First-principles data

PBEsol gives Mg substituting for Cu (site 2 of 2) in Ni2Ag2Cu2Al9 (P3m1) (1 in 6) a density of states within about 0.4 eV of the Fermi level of 0.254 states/eV per atom. PET-OMAD-S (machine-learned potential) gives indium-site mercury (Hg(In)) (site 2 of 3) in Cu4In3Sn (Pmm2, No. 25) (1 of 12 replaced) a substitution energy of 0.25 eV.